Calculated properties

Compound & Symmetry & Functional & Result \\
\hline
Li7TaO6 & R3 & hybrid DFT (HSE06) & calculated minimum vertical gap between the valence and conduction bands 6.35 eV \\
Y2CSe & R-3m & hybrid DFT (HSE06) & calculated minimum vertical gap between the valence and conduction bands 0.82 eV; calculated band gap with SOC 0.26 eV \\
SnGe$_{4}$O$_{9}$ & C2 & hybrid DFT (HSE06) & calculated minimum vertical gap between the valence and conduction bands 4.80 eV; calculated band gap with SOC 4.69 eV; mass density 5.10 g cm⁻³; energy relative to competing phases 56 meV atom⁻¹ \\
barium metavanadate & C222 & hybrid DFT (HSE06) & calculated minimum vertical gap between the valence and conduction bands 4.40 eV; calculated band gap with SOC 4.33 eV \\